{"formula": "gas-phase ligand exchange between RhCl(PF3)2 and AlH3 to form RhH(PF3)2 and AlH2Cl", "xc": "ωB97X-D3(BJ)", "entropy of reaction at 298 K and 1 bar [J/(mol K)]": 18.8, "ZPE contribution to the enthalpy of reaction [kJ mol⁻¹]": 3.3}